* tetragonal Zn$_2$TcTi$_3$ [P4/mmm, no. 123]: DFT (r2SCAN) rigidity modulus 72 GPa, elastic modulus 185 GPa
* monoclinic WEr$_2$O$_6$ [P2/c, no. 13]: DFT (r2SCAN) rigidity modulus 86 GPa, elastic modulus 222 GPa
* rhombohedral Hf$_3$N [R$\bar{3}$c, no. 167]: DFT (r2SCAN) rigidity modulus 88 GPa, elastic modulus 222 GPa
* monoclinic Bi$_6$AgS$_9$ [C2/m, no. 12]: r2SCAN+rVV10 rigidity modulus 19 GPa, elastic modulus 50 GPa
* trigonal Al$_3$La$_9$N$_2$ [P$\bar{3}$m1, no. 164]: DFT (r2SCAN) rigidity modulus 32 GPa, elastic modulus 78 GPa
* NaLa(CO3)2 [Pmc2_1, no. 26]: DFT (r2SCAN) rigidity modulus 34 GPa, elastic modulus 88 GPa
* tetragonal Cd$_4$Te$_2$SeS [I$\bar{4}$2m, no. 121]: r2SCAN+rVV10 rigidity modulus 14 GPa, elastic modulus 38 GPa
* orthorhombic Sn$_3$Ti$_2$ [Cmce, no. 64]: DFT (r2SCAN) rigidity modulus 52 GPa, elastic modulus 132 GPa